Computed values

PtIn6 (space group P4/mmm), Fe substituting for Pt, 1 in 4 by DFT (r2SCAN) -> substitution energy 2.09 eV
Sc2BiSbTe6 (space group Cm), neutral Sc vacancy (site 1 of 2), 30-atom cell by HSE06+D3(BJ) (remark: doubtful: the moment doesn't fit the electron count, so bands are partly filled on this k-mesh) -> theoretical widest gap near the Fermi level 0.562 eV, theoretical gap between filled and empty levels 0.000 eV, net spin moment of the cell 2.5 μB, largest spin moment on one atom 0.491 μB
orthorhombic HfZrCu3 (space group Cmcm) by DFT-PBEsol -> bulk modulus 133 GPa
hexagonal Y3Pd2Ga3Ge(10-10) slab (space group P-62m), thickness t = 19.1 Å by SCAN+rVV10 (remark: doubtful: it includes the strain energy of another functional's geometry) -> surface energy 1.62 J/m²
trigonal Ca3AuIn3Ge2 (space group P31m), neutral In-site vacancy, 27-atom host supercell, chemical potentials taken from the elemental phases by rev-vdW-DF2 (remark: doubtful: it includes the strain energy of another functional's geometry) -> formation energy 1.06 eV
trigonal GaAl2P3 (space group P3m1), neutral Al-on-P antisite defect (site 2 of 6), 48 atoms per supercell by DFT (r2SCAN) -> mean outward shift of the defect site's first shell of neighbours 0.111 Å, largest shift of a host atom 0.132 Å
K2SCl6 (space group Fm-3m) by mBJ -> theoretical widest gap near the Fermi level 2.369 eV, theoretical gap between filled and empty levels 2.369 eV
orthorhombic MnTeMoO6 (space group P21212), 2D form, 2-layer-thick film by DFT (r2SCAN) (remark: not the ground state) -> largest spin moment on one atom 4.341 μB
CoFe3Ni8 (space group Fmmm) by DFT (r2SCAN) -> magnetic moment 1.36 μB per atom
RuAgBi2O6 (space group R3), neutral H interstitial, 30-atom cell by hybrid DFT (HSE06) -> theoretical widest gap near the Fermi level 0.631 eV, theoretical gap between filled and empty levels 0.631 eV, net spin moment of the cell 8 μB, largest spin moment on one atom 1.720 μB
NaCl-type tin selenide, W on the Sn site, substituted fraction x = 1/16 by DFT (r2SCAN) -> lattice constant a 5.987 Å, mean distance from the doped site to its 6 nearest neighbours 2.688 Å, change in volume per atom -1.734 %
tetragonal Sc4IrZn3 (space group P4/mmm), neutral Ir-site vacancy, 32 atoms per supercell by rev-vdW-DF2 -> density of states within about 0.4 eV of the Fermi level 0.712 states/eV per atom
Ta2SnO6 (space group C2/m) by DFT-PBEsol -> hole mass (harmonic mean over directions) 1.709 m_e, shear modulus (Hill average) 46.44 GPa, Young's modulus (Hill average) 120.3 GPa, Poisson's ratio (Hill average) 0.295, longitudinal speed of sound in a polycrystal 4.647 km/s
NbRhCo2 (space group P4/mmm), Cu substituting for Rh, 1 in 8 by DFT-PBEsol -> substitution energy 0.83 eV
GaAl4Sb5 (space group I-4m2) by PET-MAD-S 1.6 (machine-learned potential) (remark: without LO-TO splitting) -> highest zone-center phonon 331 cm⁻¹
hexagonal YNi2In(10-10) slab (space group P63/mmc), thickness t = 11.3 Å by DFT-PBEsol -> work function 3.56 eV
triclinic BaAg2SnS3Se (space group P1), P on the Se site, substituted fraction x = 1/4 by hybrid DFT (HSE06) -> substitution energy 2.02 eV
tetragonal ZrFe4Si2 (space group P42/mnm) by PET-OMat-S (machine-learned potential) -> formation energy -0.51 eV per atom
Ta2WCo12 (space group I4/m) by MS0 -> magnetic moment 1.11 μB per atom
tetragonal Cd4HgO5(001) slab (space group I4/m), thickness t = 7.1 Å by PBEsol+D3(BJ) (remark: doubtful: the average over energy may be far from the value at the Fermi level itself, and can even change the other way) -> density of states within about 0.2 eV of the Fermi level 0.274 states/eV per atom
rhombohedral Sb2Te3 (space group R-3m), Nb substituting for Sb, 1 in 14 by PBEsol+SOC -> net spin moment of the cell 1.91 μB, largest spin moment on one atom 1.108 μB, largest orbital moment on one atom, in size 0.074 μB
tetragonal Ca6ZnGa(100) slab (space group I4/mmm), thickness t = 10.5 Å by hybrid DFT (HSE06) (remark: doubtful) -> density of states within about 0.2 eV of the Fermi level 0.609 states/eV per atom
tetragonal TbCuSb2 (space group P4/nmm) by DFT-PBEsol -> magnetic moment 1.46 μB per atom
triclinic Sc8Hf2Zr(100) slab (space group P-1), thickness t = 15.8 Å by DFT (r2SCAN) -> surface energy 1.26 J/m²